Simulation summary

OH-terminated amorphous SiO2 (4.1 OH nm⁻²), band of the bend of OH bonded to Si (the higher in wavenumber of 2 such; one mode per cell) at the reacting site before the step O-H* + SiMe3Cl → O-SiMe3* + HCl, 1.5 nm² cell by r2SCAN+rVV10 (remark: one small patch, and a learned potential made the glass) => share of the named motion in the band 73 %